DFT-HSE06 run on HfMnFeP₂ (F222, orthorhombic) finished: density of states within about 0.4 eV of the Fermi level = 0.274 states/eV per atom, highest zone-centre vibration of the computed cell = 502.2 cm⁻¹
HSEsol run on HfZr₂TiN₄ (P6̄m2, hexagonal) finished: theoretical band gap = 0.0 eV
DFT-r2SCAN run on ScGaZnO₄ (R3m, rhombohedral) finished: volume = 11 Å³/atom
LC-ωPBE run on AgHg₂BSe₄ (I4̄, tetragonal), ε_biax = +1.6% in the (001) plane finished: theoretical smallest direct gap = 4.949 eV